Simulation summary

When Cu1 Na2 P1 (#63) is calculated with DFT (r2SCAN), the binding energy of a hydrogen-like donor is 30.3 meV, the orbital radius of a hydrogen-like donor is 16.7 Å and the static permittivity that screens a point charge is 14.0.
We ran r2SCAN+rVV10 on ordered Hf₀.₅Zr₁.₅N (#38) and found that its mean surface energy of the equilibrium shape is 2.36 J/m², its flatness of the equilibrium shape is 1, its elongation of the equilibrium shape is 1.05, its sphericity of the equilibrium shape is 0.95 and its formation energy of a 5 nm particle is -1.130 eV per atom.
We ran DFT (r2SCAN) on C1 Cu14 Pt40 Si8 Zn2 (#8) (ISPIN = 1) and found that its energy of formation is -0.35 eV per atom.
When Ge1 In2 N4 Zn1 (#121) is calculated with DFT (r2SCAN), the volume is 13.4 Å³ per atom.
We ran DFT (r2SCAN) on Au5 V1 (#65) and found that its energy of formation is -0.05 eV per atom.
We ran hybrid DFT (HSE06) on GeAs4Te7 (P-3m1) and found that its calculated band gap is 0.54 eV.
We ran DFT (r2SCAN) on the As2 Co1 U1 (101) surface (#129) and found that its surface energy is 1.22 J/m².
When Ge1 Mg2 O4 (#227) is calculated with hybrid DFT (HSE06), the calculated band gap is 5.22 eV. When Ge1 Mg2 O4 (spinel, Fd-3m) is measured, the optical gap is 5.1 eV (film, spectroscopic ellipsometry).
We ran DFT (r2SCAN) on C in an interstitial position (Cᵢ) in D022 TiAl₃ (#139) and found that its binding energy of one added C atom is -0.45 eV, its volume that one added C atom takes up is 6.0 Å³ and its change of the cell's net moment with one C atom added is 0.00 μB.
We ran DFT (r2SCAN) on Bi1 Gd1 Te3 (#160) and found that its density is 6.88 g/cm³, its energy above competing phases is 31 meV/atom and its cohesive energy is 3.56 eV/atom.
When the Cr3 N2 (011̄5) surface (#167) is calculated with DFT (r2SCAN), the surface energy is 1.82 J/m².
We ran r2SCAN+rVV10 on glaserite-type K3Na(SeO4)2 (P-3m1) and found that its energy of formation is -1.59 eV per atom.
We ran DFT (r2SCAN) on the Ag1 Ni1 Sn2 (011̄1) surface (#164) (ISPIN = 1) and found that its surface energy is 1.01 J/m².
We ran DFT (r2SCAN) on Ga1 Ru16 Si15 (#225) and found that its energy of formation is -0.64 eV per atom.
We ran DFT (r2SCAN) on a dilute Ru impurity in Mo (#229) and found that its heat of solution of Ru on Mo's site is 0.65 eV, its heat of solution of Ru on Mo's site at saturation is 0.72 eV and its change of volume by one atom of Ru on Mo's site is -1.9 Å³.
We ran r2SCAN+rVV10 on Li1 O4 Sc3 (#221) and found that its energy of formation is -3.27 eV per atom.
When O72 Sn1 Sr11 V24 (#6) is calculated with hybrid DFT (HSE06), the calculated band gap with spin-orbit coupling is 2.80 eV.
We ran HSEsol on Au12 Bi16 La11 Sn1 (#81) and found that its volume is 26.9 Å³ per atom.
We ran DFT (r2SCAN) on Be15 O16 Ru1 (#8) and found that its net moment is 0.00 μB per atom.
When the (171) surface of Hf2CuSi4 (Cmcm) is calculated with DFT (PBEsol), the surface energy is 1.91 J/m².
We ran a fit to the RPA's screening (on r2SCAN's bands) on YSc3O6 (P21/m) and found that its inverse range of the screening is 1.47 Å⁻¹.
We ran DFT (r2SCAN) on Pd3Bi (Pmma) and found that its shear modulus is 30 GPa and its Young's modulus is 85 GPa.
When the (0001) surface of HfNi6Si4 (R-3m) is calculated with DFT (r2SCAN), the work function is 5.22 eV.
We ran r2SCAN+rVV10 on LiLa3Ga10 (Pmmm) and found that its density is 6.43 g/cm³, its energy above competing phases is 33 meV/atom, its cohesive energy is 3.80 eV/atom and its states at Fermi level is 0.30 per eV per atom.